r²SCAN+rVV10 shifted to the HSE06 gap run on C18H6Br2N2O2 [P21/c] finished: calculated E_onset − E_g = 0.04 eV, absorption threshold for vertical transitions at α = 10 μm⁻¹ = 2.99 eV, α_dir(589 nm) = 1.5 per μm, ideal solar cell efficiency η (thickness L = 0.5 μm, direct absorption) = 15.3 %
r²SCAN+rVV10 shifted to the HSE06 gap run on GaMnSe₃ [C2/m] finished: calculated E_onset − E_g = 0.19 eV, absorption threshold for vertical transitions at α = 10 μm⁻¹ = 0.76 eV, α_dir(589 nm) = 23 per μm, ideal solar cell efficiency η (thickness L = 0.5 μm, direct absorption) = 12.2 %
r²SCAN shifted to the HSE06 gap run on AlCuNa₂As₂ [Ibam] finished: calculated E_onset − E_g = 0.33 eV, absorption threshold for vertical transitions at α = 10 μm⁻¹ = 2.41 eV, α_dir(589 nm) = 3.2 per μm, ideal solar cell efficiency η (thickness L = 0.5 μm, direct absorption) = 25.0 %
r²SCAN+rVV10 shifted to the HSE06 gap run on CaPu2Br6 [C2/m] finished: calculated E_onset − E_g = 0.05 eV, absorption threshold for vertical transitions at α = 10 μm⁻¹ = 1.44 eV, α_dir(589 nm) = 15 per μm, ideal solar cell efficiency η (thickness L = 0.5 μm, direct absorption) = 31.5 %
r²SCAN shifted to the HSE06 gap run on AuCrSnS3 [Cmcm] finished: calculated E_onset − E_g = 0.58 eV, absorption threshold for vertical transitions at α = 10 μm⁻¹ = 1.54 eV, α_dir(589 nm) = 21 per μm, ideal solar cell efficiency η (thickness L = 0.5 μm, direct absorption) = 16.4 %
r²SCAN+rVV10 shifted to the HSE06 gap run on MgBa₂Sb₂ [Cmc2₁] finished: calculated E_onset − E_g = 0.29 eV, absorption threshold for vertical transitions at α = 10 μm⁻¹ = 2.14 eV, α_dir(589 nm) = 8.5 per μm, ideal solar cell efficiency η (thickness L = 0.5 μm, direct absorption) = 23.3 %
r²SCAN+rVV10 shifted to the HSE06 gap run on Th₂TlK₃S₆ [C2/m] finished: calculated E_onset − E_g = 0.84 eV, absorption threshold for vertical transitions at α = 10 μm⁻¹ = 3.14 eV, α_dir(589 nm) = 0.00 per μm, ideal solar cell efficiency η (thickness L = 0.5 μm, direct absorption) = 5.5 %
r²SCAN shifted to the HSE06 gap run on FeCe₂BaS₅ [I4/mcm] finished: calculated E_onset − E_g = 0.29 eV, absorption threshold for vertical transitions at α = 10 μm⁻¹ = 2.30 eV, α_dir(589 nm) = 0.00 per μm, ideal solar cell efficiency η (thickness L = 0.5 μm, direct absorption) = 14.3 %
r²SCAN shifted to the HSE06 gap run on IrBiCa₂O₈ [Cmmm] finished: calculated E_onset − E_g = 0.31 eV, absorption threshold for vertical transitions at α = 10 μm⁻¹ = 1.63 eV, ideal solar cell efficiency η (thickness L = 0.5 μm, direct absorption) = 23.6 %
r²SCAN+rVV10 shifted to the HSE06 gap run on TiNpCsS₄ [P1̄] finished: calculated E_onset − E_g = 0.02 eV, absorption threshold for vertical transitions at α = 10 μm⁻¹ = 2.63 eV, α_dir(589 nm) = 0.00 per μm, ideal solar cell efficiency η (thickness L = 0.5 μm, direct absorption) = 12.9 %
r²SCAN+rVV10 shifted to the HSE06 gap run on CuHgSCl [Pbam] finished: calculated E_onset − E_g = 0.36 eV, absorption threshold for vertical transitions at α = 10 μm⁻¹ = 2.92 eV, α_dir(589 nm) = 0.64 per μm, ideal solar cell efficiency η (thickness L = 0.5 μm, direct absorption) = 18.1 %
r²SCAN shifted to the HSE06 gap run on AgPS₃ [C2/m] finished: calculated E_onset − E_g = 0.33 eV, absorption threshold for vertical transitions at α = 10 μm⁻¹ = 3.42 eV, α_dir(589 nm) = 0.00 per μm, ideal solar cell efficiency η (thickness L = 0.5 μm, direct absorption) = 7.9 %
r²SCAN+rVV10 shifted to the HSE06 gap run on ordered Ba₀.₅Ca₀.₅Te₂ [P4/nbm] finished: calculated E_onset − E_g = 1.09 eV, absorption threshold for vertical transitions at α = 10 μm⁻¹ = 2.16 eV, α_dir(589 nm) = 8.2 per μm, ideal solar cell efficiency η (thickness L = 0.5 μm, direct absorption) = 8.3 %
r²SCAN shifted to the HSE06 gap run on Bi₃LiO₄At₂ [Amm2] finished: calculated E_onset − E_g = 0.62 eV, absorption threshold for vertical transitions at α = 10 μm⁻¹ = 2.79 eV, α_dir(589 nm) = 0.00 per μm, ideal solar cell efficiency η (thickness L = 0.5 μm, direct absorption) = 10.0 %
r²SCAN shifted to the HSE06 gap run on In₂Ca₂O₅ [Ima2] finished: calculated E_onset − E_g = 1.07 eV, absorption threshold for vertical transitions at α = 10 μm⁻¹ = 4.07 eV, α_dir(589 nm) = 0.00 per μm, ideal solar cell efficiency η (thickness L = 0.5 μm, direct absorption) = 1.1 %
r²SCAN+rVV10 shifted to the HSE06 gap run on Sr₄SbTe₂Br [I4/mmm] finished: calculated E_onset − E_g = 0.06 eV, absorption threshold for vertical transitions at α = 10 μm⁻¹ = 2.60 eV, α_dir(589 nm) = 3.8 per μm, ideal solar cell efficiency η (thickness L = 0.5 μm, direct absorption) = 25.9 %
r²SCAN+U shifted to the HSE06 gap run on Ba3CeV2O9 [C2] finished: calculated E_onset − E_g = 0.10 eV, absorption threshold for vertical transitions at α = 10 μm⁻¹ = 2.94 eV, α_dir(589 nm) = 0.00 per μm, ideal solar cell efficiency η (thickness L = 0.5 μm, direct absorption) = 6.1 %
r²SCAN+rVV10 shifted to the HSE06 gap run on ScYBr₃ [C2/m] finished: calculated E_onset − E_g = 0.19 eV, absorption threshold for vertical transitions at α = 10 μm⁻¹ = 1.32 eV, α_dir(589 nm) = 36 per μm, ideal solar cell efficiency η (thickness L = 0.5 μm, direct absorption) = 26.7 %
r²SCAN+rVV10 shifted to the HSE06 gap run on ordered Sr₀.₈Ca₀.₂Te [I4/mmm] finished: calculated E_onset − E_g = 0.79 eV, absorption threshold for vertical transitions at α = 10 μm⁻¹ = 3.34 eV, α_dir(589 nm) = 0.00 per μm, ideal solar cell efficiency η (thickness L = 0.5 μm, direct absorption) = 2.3 %
r²SCAN shifted to the HSE06 gap run on RhLa₃O₇ [Cmcm] finished: calculated E_onset − E_g = 0.26 eV, absorption threshold for vertical transitions at α = 10 μm⁻¹ = 1.32 eV, α_dir(589 nm) = 9.4 per μm, ideal solar cell efficiency η (thickness L = 0.5 μm, direct absorption) = 23.5 %
r²SCAN+U shifted to the HSE06 gap run on TiLuO₃ [Pnma] finished: calculated E_onset − E_g = 0.21 eV, absorption threshold for vertical transitions at α = 10 μm⁻¹ = 2.55 eV, α_dir(589 nm) = 0.00 per μm, ideal solar cell efficiency η (thickness L = 0.5 μm, direct absorption) = 11.4 %
r²SCAN shifted to the HSE06 gap run on Ca₆Si₂O [P2₁/c] finished: calculated E_onset − E_g = 0.45 eV, absorption threshold for vertical transitions at α = 10 μm⁻¹ = 1.36 eV, α_dir(589 nm) = 30 per μm, ideal solar cell efficiency η (thickness L = 0.5 μm, direct absorption) = 17.6 %
r²SCAN shifted to the HSE06 gap run on AuCu₂PS₄ [I4̄2m] finished: calculated E_onset − E_g = 0.16 eV, absorption threshold for vertical transitions at α = 10 μm⁻¹ = 2.65 eV, α_dir(589 nm) = 2.0 per μm, ideal solar cell efficiency η (thickness L = 0.5 μm, direct absorption) = 20.5 %
r²SCAN+rVV10 shifted to the HSE06 gap run on C₁₇H₁₄O₄ [P1̄] finished: calculated E_onset − E_g = 0.06 eV, absorption threshold for vertical transitions at α = 10 μm⁻¹ = 2.78 eV, α_dir(589 nm) = 0.00 per μm, ideal solar cell efficiency η (thickness L = 0.5 μm, direct absorption) = 9.1 %